First-principles data

Formula	Symmetry	System	Theory	Remark	Result
Ba2MnMoO6	#123	-	r2SCAN meta-GGA	doubtful	degree of spin polarisation around E_F -31.07 %
Co2Cr	#62	cell parameters taken from CrRh2	r2SCAN meta-GGA	-	degree of spin polarisation around E_F 6.94 %; largest atomic spin magnetic moment 2.963 μ_B